| formula | symmetry | system | method | result |
|---|---|---|---|---|
| CdGa4As4S | R3m, No. 160 | - | r2SCAN | cv at 298 K 0.320 kJ/(kg K) |
| barium strontium oxide (BaSr2O3) | P-3m1, No. 164 | - | r2SCAN | mean CLTE (100 K) 8.3 ×10⁻⁶ K⁻¹; mean CLTE (200 K) 12.2 ×10⁻⁶ K⁻¹; mean CLTE (300 K) 13.4 ×10⁻⁶ K⁻¹; mean CLTE (400 K) 13.9 ×10⁻⁶ K⁻¹; mean CLTE (500 K) 14.1 ×10⁻⁶ K⁻¹; mean CLTE (700 K) 14.3 ×10⁻⁶ K⁻¹ |
| Ca3(BO3)As | P63/mmc, No. 194 | - | HSE06 | electronic dielectric constant 4.62; real part of the refractive index 2.15; optical birefringence 0.142; below-gap reflectance 0.133; electronic part of the polarisability (αel) 17.6 Å³ per formula unit |
| churchite-(Y) (YPO4·2H2O) | - | electron carriers | r2SCAN with spin–orbit coupling | S at carrier concentration 1e+18 cm⁻³ and T = 900 K -612 μV K⁻¹; S at carrier concentration 1e+19 cm⁻³ and T = 900 K -414 μV K⁻¹; S at carrier concentration 1e+20 cm⁻³ and T = 900 K -229 μV K⁻¹; S at carrier concentration 1e+21 cm⁻³ and T = 900 K -99 μV K⁻¹ |